DFT results

formula & symmetry & case & functional & remark & result \\
\hline
m-HfO$_2$ (001) slab in vacuum (P21/c, 8 cation layers) & - & zero adsorbate coverage & LDA on r2SCAN+rVV10 geometries & not checked against measurements & surface energy (mean of both faces) 1.99 J/m^2; energy above the bulk monoclinic (P21/c) polymorph 408.4 meV per cation; absolute electrostatic potential energy difference between the vacuum regions on either side of the slab 0.01 eV \\
a free-standing (001) film of 6 cation layers cut from polar orthorhombic (Pca21) Hf0.5Zr0.5O2 & - & polar axis c, Hf and Zr in alternate planes, with 2 H2O taken up on each face and 1 × (H⁺ taken off on the positive face and H⁺ added on the negative face) per 26 Å² cell & HSE06 on r2SCAN+rVV10 geometries & not checked against measurements & surface energy (mean of both faces, relative to the crystal and free H2O at 0 K) -0.11 J/m^2; excess energy over the bulk monoclinic (P21/c) polymorph and free H$_2$O molecules at 0 K 37.8 meV per cation; parent bulk phase energy with the monoclinic (P21/c) bulk set to zero 67.1 meV per cation \\
nickel monoaluminide (NiAl) & Pm$\bar{3}$m, No. 221 & crystal surface cut parallel to the (5 $\bar{1}$ 1) plane, unreconstructed, vicinal to Al-ended (100), lowest-energy edge termination in PBEsol at midway chemical potentials, whose least coordinated atom is Al with 7 neighbours, with 1 fewer Al atom per period than the crystal and its terraces would have & LDA on rescaled PBEsol geometries & not checked against measurements & surface energy (chemical potentials midway between the pure elements' limits) 2.31 J/m^2 \\
freestanding (110)-oriented tetragonal ZrO$_2$ (P42/nmc) thin film with a thickness of 6 cation layers & - & Miller indices referred to a 3.6 × 3.6 × 5.2 Å cell, NH substituted for O, 1 per 26 Å² surface cell on each side & one-shot HSE06 on r2SCAN+rVV10 orbitals and geometries & not checked against measurements; it may have no barrier to the lower form; only metastable & surface energy (mean of both faces, relative to the crystal and free NH3 and H2O at 0 K) 2.34 J/m^2; relative energy ΔE with the bulk m-phase (P21/c) and isolated NH$_3$ and H$_2$O at 0 K as reference states 741.7 meV per cation; ΔE$_{rxn}$ of the bare slab with NH$_3$, evolving H$_2$O, per O exchanged for NH (negative if exothermic) 0.923 eV \\
tungsten disilicide (WSi$_2$) & - & (530)-oriented surface, C11b structure, unreconstructed, vicinal to (110) & GGA-PBEsol & not checked against measurements & surface energy 2.73 J/m^2 \\
a free-standing (110) film of 6 cation layers cut from anatase (I41/amd) TiO2 & - & bare & r2SCAN+rVV10 & not checked against measurements & surface energy (mean of both faces) 1.46 J/m^2; absolute electrostatic potential energy difference between the vacuum regions on either side of the slab 0.00 eV \\
molybdenum disilicide (MoSi$_2$) & - & crystal surface cut parallel to the (2 1 $\bar{1}$) plane, C11b structure, unreconstructed, vicinal to (110), second lowest-energy edge termination in PBEsol at midway chemical potentials, whose least coordinated atom is Si with 5 neighbours, with 1 more Si atom per period than the crystal and its terraces would have & GGA-PBEsol & not checked against measurements & surface energy (chemical potentials midway between the pure elements' limits) 2.75 J/m^2 \\
unsupported ($\bar{2}$01) thin film of β-phase (C2/m) Ga$_2$O$_3$ with a thickness of 6 cation layers & - & indexed on a 12.2 × 3.0 × 5.8 Å cell, 2×1 cell, with 1 × (O replaced by 2 F) on each face per 45 Å² cell & one-shot HSE06 on r2SCAN+rVV10 orbitals and geometries & not checked against measurements & surface energy (mean of both faces, relative to the crystal and free HF and H2O at 0 K) 0.31 J/m^2; energy relative to the bulk β (C2/m) phase and free HF and H2O at 0 K 71.8 meV per cation; oxygen-to-fluorine substitution energy of the bare film per O replaced by 2 F (reactant HF, byproduct H$_2$O, negative if favorable) -1.786 eV; ΔIP vs. bare film (bulk VBM reference, mean of both surfaces) 1.24 eV \\